First-principles data

Compound & Case & Method & Remark & Result \\
\hline
Ge dangling bond backed by two Si and one Ge near the interface of SiO$_{2}$ on relaxed Si$_{0.5}$Ge$_{0.5}$(001) & 1.4 Å into the Si0.5Ge0.5 from interface 1, total charge 0, reaction: Ge-H + H2O → Ge-OH + H2 & HSE06 + transition-state theory with a kT/h prefactor & one path at one site in one model; not checked against measurements & log10 of the zero-point-corrected forward rate per second (at 125 °C) -6.2; log10 of the zero-point-corrected forward rate per second (at 400 °C) 1.8; log10 of the zero-point-corrected reverse rate per second (at 125 °C) -1.7; log10 of the zero-point-corrected reverse rate per second (at 400 °C) 4.5 \\
regular Si–Si linkage near the (001) Si/SiO$_{2}$ interface (model #3) & 1.6 Å into the Si from interface 1, total charge 0, reaction: Si-Si + H2S → Si-SH + H-Si & HISS + transition-state theory with a kT/h prefactor & one path at one site in one model; an end point may not be fully relaxed; more than one step, with one saddle converged; not checked against measurements & log10 of the zero-point-corrected forward rate per second (at 125 °C) -15.2; log10 of the zero-point-corrected forward rate per second (at 400 °C) -3.5 \\